Q: What does LDA give for Pb2TeSe (space group P4/mmm)?
A: The average DOS within approximately ±0.2 eV of the Fermi level is 0.718 states/eV per atom.

Task: estimate the r²SCAN result for AlIn5As2P4 (space group P1) ((010) plane strained biaxially by +1%).
Answer: directional harmonic mean hole mass ⟨1/mh*⟩⁻¹ 0.202 mₑ, strain energy 1.795 meV per atom and avg. in-plane stress (+ = tension) 1.131 GPa

Task: estimate the MS-B86bl result for tantalum diarsenide (space group C2/m) ((001) plane strained biaxially by -2%).
Answer: strain energy 14.74 meV per atom and avg. in-plane stress (+ = tension) -6.616 GPa

Task: estimate the HSE result for ordered Ga0.4Al0.6P (space group Cm) (-0.75% uniaxial deformation along [100]).
Answer: theoretical band-gap energy 2.22 eV

Q: What does HSE give for HfWN2 (space group P-6) (-0.8% biaxial strain in the (10-10) plane)?
A: The theoretical band-gap energy is 0.00 eV.

Q: What does GGA-PBEsol give for ordered CsAlSe1.5S0.5 (space group Pm)?
A: The electron effective mass is 0.32 mₑ.

Q: What does r²SCAN give for Pd2Co (space group Immm)?
A: The volume is 13.9 Å³/atom.

Q: What does r²SCAN give for theta-aluminum(III) oxide (space group C2/m) (+1.12% [100]/[010] shear strain) (remark: doubtful: the differences between the cells may be largely numerical noise or rounding)?
A: The electron effective mass is 0.39 mₑ.

Q: What does r²SCAN give for GaZnCu2Te4 (space group I-4) (-1% uniaxial deformation along [100])?
A: The volume is 26.8 Å³/atom.

Q: What does HSE give for PbV (space group P213)?
A: The formation enthalpy is 0.54 eV atom⁻¹.

Task: estimate the GGA-PBEsol result for Ni7Nb (space group Fm-3m) (remark: doubtful).
Answer: magnetic moment 0.06 Bohr magnetons per atom

Task: estimate the RPA@r2SCAN result for Mo2TiSiN2 (space group P4mm).
Answer: formation enthalpy -0.16 eV atom⁻¹

Task: estimate the GGA-PBEsol result for RuMo2 (space group I4/mmm).
Answer: formation enthalpy 0.23 eV atom⁻¹

Q: What does r²SCAN give for rhombohedral bismuth iron oxide (space group R3c)?
A: The cell length a is 5.574 angstrom, the cell length c is 13.84 angstrom, the crystallographic density Dx is 8.370 g/cc, the mean nearest-neighbour (NN) spacing is 2.015 angstrom, the minimum distance from Fe to its nearest neighbors is 1.947 angstrom and the maximum distance from Fe to its first-shell neighbors is 2.121 angstrom.
In experiments on it, a = 5.58, c = 13.874 Å (rhombohedral R3c, powder, XRD Rietveld) and the density is 8.31 g/cm³ (polycrystal, pycnometer).

Q: What does optB88-vdW give for AlAsSiS (space group P3m1)?
A: The directional harmonic mean hole mass ⟨1/mh*⟩⁻¹ is 0.541 mₑ.

Task: estimate the PBEsol+DMFT result for BiCu2SrF8 (space group P-1) (at the lattice parameters of SrAg2BiF8).
Answer: maximum PM-phase persistent d-shell moment 0.948 μB and highest instantaneous on-site magnetic moment of the d electrons 0.988 μB

Q: What does PET-OMat-S (machine-learned potential) give for Ni3PtFe2Cr2 (space group I4mm)?
A: The softest optical mode frequency at q = 0 (negative if unstable) is 95.36 cm-1.

Task: estimate the SCAN result for V5Ru (space group P4/mmm) (remark: doubtful: it includes the strain energy of another functional's geometry).
Answer: formation enthalpy -0.26 eV atom⁻¹

Q: What does HSE give for Nb8Fe (space group Fmmm) (at 4 GPa)?
A: The average DOS within approximately ±0.2 eV of the Fermi level is 0.794 states/eV per atom.

Task: estimate the PBEsol+D3(BJ) result for GaAlPAs (space group P3m1) (+3% biaxial strain in the (0001) plane, other dimensions held).
Answer: electron effective mass 0.09 mₑ

Q: What does GGA-PBEsol give for In2Ir2Ca (space group I4/mmm) (+2% uniaxial deformation along [001])?
A: The volume is 21.2 Å³/atom.

Q: What does r²SCAN give for MnCdTe2 (space group Cm) ((001) plane strained biaxially by -2%)?
A: The directional harmonic mean hole mass ⟨1/mh*⟩⁻¹ is 0.342 mₑ, the maximum site-projected spin moment is 4.361 μB, the strain energy is 5.941 meV per atom and the avg. in-plane stress (+ = tension) is -1.404 GPa.

Q: What does r²SCAN give for Ir2RuCr (space group P4/mmm) (remark: doubtful)?
A: The crystallographic density Dx is 16.21 g/cc, the mean nearest-neighbour (NN) spacing is 2.687 angstrom, the cell length a is 3.813 angstrom, the cell length c is 3.787 angstrom and the mean Cr-site bond distance (CN = 12) is 2.690 angstrom.

Q: What does HSE give for NiVZr2Ge2 (space group P-4m2) (remark: doubtful: it includes the strain energy of another functional's geometry)?
A: The formation enthalpy is -0.75 eV atom⁻¹.